Sn4GaZnCo6 (P6/mmm) was studied in PBEsol+DMFT, where its largest lasting moment of a d shell in the paramagnet equals 0.493 μB, its largest instantaneous moment of a d shell equals 1.421 μB and its mass enhancement of the quasiparticles equals 1.878. MoIrGe (F-43m) (on the lattice of TiIrGe) was studied in PBEsol+DMFT, where its largest lasting moment of a d shell in the paramagnet equals 0.260 μB, its largest instantaneous moment of a d shell equals 1.817 μB and its mass enhancement of the quasiparticles equals 1.174. Within PBEsol+DMFT, SnTiS4 (I-4) is found to have a largest lasting moment of a d shell in the paramagnet of 0.000 μB and a largest instantaneous moment of a d shell of 1.466 μB. V2GaInAs4 (Amm2) was studied in PBEsol+DMFT, where its largest lasting moment of a d shell in the paramagnet equals 2.191 μB and its largest instantaneous moment of a d shell equals 2.595 μB. Within PBEsol+DMFT, Al2MnV (Imm2) is found to have a largest lasting moment of a d shell in the paramagnet of 0.041 μB and a largest instantaneous moment of a d shell of 1.940 μB. Within PBEsol+DMFT, MoP2 (C2/m) (P = 12 GPa) is found to have a largest lasting moment of a d shell in the paramagnet of 0.000 μB, a largest instantaneous moment of a d shell of 1.699 μB and a mass enhancement of the quasiparticles of 1.051. Al5Mo (R-3c) was studied in PBEsol+DMFT, where its largest lasting moment of a d shell in the paramagnet equals 0.097 μB, its largest instantaneous moment of a d shell equals 1.727 μB and its mass enhancement of the quasiparticles equals 1.052. Within PBEsol+DMFT, CoRhReSi (F-43m) (keeping the MnRhCoSi lattice) is found to have a largest lasting moment of a d shell in the paramagnet of 0.544 μB, a largest instantaneous moment of a d shell of 1.442 μB and a mass enhancement of the quasiparticles of 1.453. LaMnPb (P4/nmm) was studied in PBEsol+DMFT (remark: not the ground state), where its largest lasting moment of a d shell in the paramagnet equals 3.658 μB and its largest instantaneous moment of a d shell equals 3.772 μB. Within PBEsol+DMFT, RuIr5Mn2V4 (I4/mmm) is found to have a largest lasting moment of a d shell in the paramagnet of 3.509 μB and a largest instantaneous moment of a d shell of 3.681 μB. V2S3Se (Pm) was studied in PBEsol+DMFT, where its largest lasting moment of a d shell in the paramagnet equals 0.611 μB, its largest instantaneous moment of a d shell equals 1.877 μB and its mass enhancement of the quasiparticles equals 1.585. Within PBEsol+DMFT, GaRu3 (Fm-3m) (keeping the Fe3Ga lattice) is found to have a largest lasting moment of a d shell in the paramagnet of 0.586 μB, a largest instantaneous moment of a d shell of 1.654 μB and a mass enhancement of the quasiparticles of 1.597. wolframite-type VInO4 was studied in PBEsol+DMFT, where its largest lasting moment of a d shell in the paramagnet equals 0.000 μB and its largest instantaneous moment of a d shell equals 1.454 μB. AuV (P4/nmm) (P = 8 GPa) was studied in PBEsol+DMFT, where its largest lasting moment of a d shell in the paramagnet equals 0.662 μB, its largest instantaneous moment of a d shell equals 2.020 μB and its mass enhancement of the quasiparticles equals 1.657. Within PBEsol+DMFT, Pb2FeNaO6 (R3) is found to have a largest lasting moment of a d shell in the paramagnet of 2.878 μB and a largest instantaneous moment of a d shell of 3.134 μB. MoCdN2 (P63/mmc) was studied in PBEsol+DMFT, where its largest lasting moment of a d shell in the paramagnet equals 0.000 μB, its largest instantaneous moment of a d shell equals 1.666 μB and its mass enhancement of the quasiparticles equals 1.056.